Computed values

Zr2Ir in I4/mcm by r²SCAN -> bulk modulus 140 GPa
V5HTe4 in I4/m by GGA-PBEsol -> bulk modulus 67 GPa
NiCr3Ru4(BO3)8 in R-3 by r²SCAN+U -> bulk modulus 209 GPa
Ni7AlP in Pmmm by LDA -> bulk modulus 232 GPa
CdCl2-type NiI2 in R-3m by r²SCAN -> bulk modulus 17 GPa [experiment: bulk modulus 27.7 GPa (300 K, Birch-Murnaghan fit, high-pressure X-ray diffraction)]
MgZn7Se8 in F-43m by r²SCAN+rVV10 -> bulk modulus 65 GPa
Y2Si2O7 in Pcca by GGA-PBEsol -> bulk modulus 121 GPa [experiment: Y2Si2O7 (γ, P21/c): bulk modulus 112 GPa (ceramic)]
Mo3O2S4 in Cm by r²SCAN -> bulk modulus 45 GPa
Ba2LaCu3O7 in Pmmm by r²SCAN -> bulk modulus 125 GPa
Na2InCr2S6 in C2/m by r²SCAN -> bulk modulus 46 GPa
TiRh11 in P-3m1 by r²SCAN -> bulk modulus 273 GPa
Ba8Zr3Ta4O24 in P-3m1 by r²SCAN -> bulk modulus 138 GPa
Hg2AlBr5 in P2_1 by r²SCAN+rVV10 -> bulk modulus 9 GPa
Fe4Ge2B in I4/mcm by r²SCAN -> bulk modulus 111 GPa
ReIrSi2 in Fm-3m by r²SCAN -> bulk modulus 298 GPa
Nb8AsS in P4mm by r²SCAN -> bulk modulus 118 GPa
Ca5Pd2Ge in I4/mcm by r²SCAN -> bulk modulus 41 GPa
Li3InV2O8 in P4_332 by r²SCAN -> bulk modulus 98 GPa
Be3TeSe2 in I-4m2 by r²SCAN+rVV10 -> bulk modulus 73 GPa
BeHfO3 in Pnma by r²SCAN -> bulk modulus 200 GPa
Li2Sr3Y2Mg11N12 in C2/m by r²SCAN -> bulk modulus 113 GPa
RhPt2 in Cmcm by r²SCAN+rVV10 -> bulk modulus 253 GPa
BaSc8Sn2Te8 in Pmma by r²SCAN -> bulk modulus 46 GPa
CuTiVS4 in Pmma by r²SCAN -> bulk modulus 98 GPa